According to scalar-relativistic Hartree-Fock, a single gas-phase pair of neutral P and Sr atoms (lowest potential curve found, separated-atom asymptote set to zero) (remark: not checked against measurements) has an interaction energy (0.2 Å apart) of 10599.5 eV, an interaction energy (0.25 Å apart) of 6516.3 eV, an interaction energy (0.3 Å apart) of 4246.0 eV, an interaction energy (0.35 Å apart) of 2923.4 eV, an interaction energy (0.4 Å apart) of 2110.7 eV and an interaction energy (0.45 Å apart) of 1564.1 eV.
At the scalar-relativistic PBE0 level, a single gas-phase pair of neutral V and Br atoms (lowest potential curve found, separated-atom asymptote set to zero) (remark: not checked against measurements) shows an interaction energy (0.6 Å apart) of 761.9 eV, an interaction energy (0.7 Å apart) of 467.3 eV, an interaction energy (0.8 Å apart) of 293.5 eV, an interaction energy (0.9 Å apart) of 185.0 eV, an interaction energy (1 Å apart) of 117.3 eV and an interaction energy (1.1 Å apart) of 75.17 eV.
According to scalar-relativistic MP2, a single gas-phase pair of neutral Ru and I atoms (lowest potential curve found, separated-atom asymptote set to zero) (remark: not checked against measurements) has an interaction energy (1.4 Å apart) of 46.10 eV, an interaction energy (1.5 Å apart) of 28.71 eV, an interaction energy (1.6 Å apart) of 17.48 eV, an interaction energy (1.8 Å apart) of 5.095 eV, an interaction energy (2 Å apart) of -0.178 eV and an interaction energy (2.2 Å apart) of -2.251 eV.
According to scalar-relativistic LDA, an isolated pair of neutral Be and Cu atoms (lowest electronic state found, relative to the separate atoms) (remark: not checked against measurements) has an interaction energy (0.8 Å apart) of 46.42 eV, an interaction energy (0.9 Å apart) of 27.75 eV, an interaction energy (1 Å apart) of 16.87 eV, an interaction energy (1.1 Å apart) of 10.23 eV, an interaction energy (1.2 Å apart) of 5.935 eV and an interaction energy (1.3 Å apart) of 3.047 eV.
According to scalar-relativistic MP2, a single gas-phase pair of neutral Ti and Pt atoms (lowest potential curve found, separated-atom asymptote set to zero) (remark: not checked against measurements) has an interaction energy (0.35 Å apart) of 6434.5 eV, an interaction energy (0.4 Å apart) of 4400.0 eV, an interaction energy (0.45 Å apart) of 3087.5 eV, an interaction energy (0.5 Å apart) of 2227.8 eV, an interaction energy (0.6 Å apart) of 1231.4 eV and an interaction energy (0.7 Å apart) of 693.9 eV.
According to scalar-relativistic MP2, a single gas-phase pair of neutral Si and Cs atoms (lowest potential curve found, separated-atom asymptote set to zero) (remark: not checked against measurements) has an interaction energy (1.3 Å apart) of 54.03 eV, an interaction energy (1.4 Å apart) of 37.67 eV, an interaction energy (1.5 Å apart) of 26.06 eV, an interaction energy (1.6 Å apart) of 17.94 eV, an interaction energy (1.8 Å apart) of 8.423 eV and an interaction energy (2 Å apart) of 3.869 eV.
At the scalar-relativistic MP2 level, an isolated pair of neutral B and Ar atoms (lowest electronic state found, relative to the separate atoms) (remark: not checked against measurements) shows an interaction energy (0.7 Å apart) of 114.9 eV, an interaction energy (0.8 Å apart) of 73.70 eV, an interaction energy (0.9 Å apart) of 46.39 eV, an interaction energy (1 Å apart) of 29.13 eV, an interaction energy (1.1 Å apart) of 18.48 eV and an interaction energy (1.2 Å apart) of 11.96 eV.
At the scalar-relativistic PBE0 level, a single gas-phase pair of neutral O and Ne atoms (lowest potential curve found, separated-atom asymptote set to zero) (remark: not checked against measurements) shows an interaction energy (2.2 Å apart) of 0.135 eV, an interaction energy (2.4 Å apart) of 0.048 eV and an interaction energy (2.6 Å apart) of 0.014 eV.